Simulation summary

[DFT-PBEsol] AlCo in #221, freestanding 1.2-nm-thick (110)-oriented thin film, 6 atomic layers, with 8.9 Cl atoms/nm² adsorbed in an ordered layer on the top face, 300 K, current along [001] (remark: not checked against measurements; the adsorbed atoms are so close that they probably repel and overlap): conductance per unit width in the ballistic limit = 8.87 G₀/nm, ballistic conductance per unit cross-sectional area = 0.574 ×10¹⁵ S/m², (G_bal/A)/(G_bal/A)_bulk = 1.18, CRTA conductivity divided by the bulk value at identical τ = 0.849, fraction of the adsorbate-free film's ballistic conductance along the same lattice direction = 0.856
[ωB97X-D3(BJ)] gaseous CoH(chd), name: (1,3-cyclohexadiene)hydridocobalt: zero-point energy correction = 3.558 eV
[r2SCAN+rVV10] wurtzite ZnO with Cd on 50% of the cation sites, stress-free, one quasi-random Zn24Cd24O48 cell, uniform polarization reversal through the layered hexagonal structure: average anion displacement relative to the cations = 1.230 Å, average effective charge carried by an anion during switching = -2.01 e
[DFT-r2SCAN] amorphous oxide with a metal composition of In:Ga:Zn = 4:1:1, O atom (of a hydroxyl; neighbours Ga at 2.00 Å (which has 6 O), In at 2.18 Å (6 O), In at 2.51 Å (6 O); H at 0.993 Å; 0.99 Å from the defect) at interstitial H (charge +1; as a hydroxyl; nearest metals Ga at 2.4 Å, In at 2.6 Å, In at 2.6 Å, In at 2.9 Å and Ga at 3.2 Å) (remark: not checked against measurements; a learned potential made the glass; without the cell's charged background, about 0.2 eV higher per unit of positive charge; with the core hole its sign may differ): O 1s XPS binding energy shift (initial-state approximation) referenced to the mean of all O sites in the defect-free film = 0.75 eV, initial-state O 1s core-level binding energy shift relative to the same atom in the defect-free structure = 1.21 eV
[ωB97M-V/C-PCM//B3LYP-D4] the aqueous cleavage of the Hf-O bond of Hf(OH)3-OHf(OH)3 (a cluster model of HfO2) by HF2⁻, 3 further explicit waters, etchant at 1 mol/L, a path on which the metal first binds the new group (remark: this method missed its lab check; the metal has fewer neighbors than in many solids, so may react far more easily than its film; the metal may hold too few waters; ωB97M-V's barriers on metals are below measured ones; forms with a further bridge, which can be much lower, were left out): free energy of activation ΔG_act (25 °C, max. rise from reactants or any prior minimum) = 54.0 kJ/mol, log10 of the per-bond transition state theory rate in s⁻¹ at 25 °C in 1 M etchant = 3.3
[rev-vdW-DF2] formation of adsorbed atomic Al and adsorbed N(CH3)3 from Al(N(CH3)3)* on Co(0001) (remark: this method missed its lab check): activation energy (E_a) relative to the adsorbed reactant state = 0.94 eV
[ωB97X-D3(BJ)] gaseous IrO4⁺, singlet, cation of: iridium tetroxide: zero-point energy correction = 0.375 eV, lowest vibrational frequency in the harmonic approximation = 349 cm-1, highest harmonic frequency = 1082 cm-1
[RPBE//rev-vdW-DF2] SiBr4* dissociation to SiBr3* + Br* over Si-terminated HfSi(210) (lattice constants b < c < a): transition-state energy referenced to the vapour-phase reactant = 0.34 eV